DFT results

r2SCAN meta-GGA gives Ti₂MoIn [P4/mmm] a net magnetization of 0.0 Bohr magnetons per atom.

r2SCAN meta-GGA predicts that Na₃AlP₂(141) [Ibam] has a surface energy of 0.5 J m-2.

r2SCAN meta-GGA gives the (11-21) surface of ZrRuAs [P-62m] an energy of hydrogen adsorption with the regularized-restored SCAN (r²SCAN) functional of -1.021 eV.

HSE06 hybrid DFT predicts that AgBiO₂ [P2₁/m] has a calculated bandgap energy of 2.2 eV.

r²SCAN+rVV10 predicts that Na₂Sn₂Se₃ [I2₁3] has a modulus of rigidity of 8 GPa and an elastic modulus of 21 GPa.

r2SCAN meta-GGA predicts that a neutral vacancy on the Co sublattice in HoCo₄Ni [P-6m2] (remark: 4f moments left out) has a change in total supercell magnetisation on introducing a vacancy of -1.55 Bohr magnetons.

r²SCAN+rVV10 gives La₂Al₁₇ [R-3m] a calculated density of 3.52 g/cm³, an energy above the convex hull of competing phases of 23 meV per atom, a cohesive energy of 3.98 eV atom⁻¹ and a total DOS at the Fermi energy of 0.48 per eV per atom.

r2SCAN meta-GGA predicts that KPt₄Si₄ [I422] has a net magnetization of 0.0 Bohr magnetons per atom.

r²SCAN+rVV10 predicts that Y₅Ag₂Bi(100) [I4/mcm] has a workfunction of 3.2 eV.

HSE06 hybrid DFT gives P2Te4O13 [P21/c] a calculated bandgap energy of 4.5 eV.

r2SCAN meta-GGA gives the (110) surface of Ag2SnTe2S [Cc] a surface energy of 0.2 J m-2.

r2SCAN meta-GGA gives La2Zn3Ga5 [P-4m2] a modulus of rigidity of 47 GPa and an elastic modulus of 118 GPa.

r2SCAN meta-GGA gives Lu₇Pt₃ [P6₃mc] a calculated density of 12.10 g/cm³, an energy above the convex hull of competing phases of 40 meV per atom, a cohesive energy of 5.61 eV atom⁻¹ and a total DOS at the Fermi energy of 1.08 per eV per atom.

BEEF-vdW, on RPBE's structures predicts that the (100) surface of B19 MoRh [Pmma] (slab: large) has a N adsorption energy (BEEF-vdW) of -1.14 eV, an O adsorption energy (BEEF-vdW) of -1.36 eV and a BEEF-vdW adsorption energy of N relative to that of O of 0.23 eV.

r2SCAN meta-GGA gives Ti₆CN₂(103) [P4₂/mnm] a workfunction of 2.9 eV.

r2SCAN meta-GGA gives the (112) surface of CoIr3 [I4/mmm] an energy of hydrogen adsorption with the regularized-restored SCAN (r²SCAN) functional of -0.548 eV.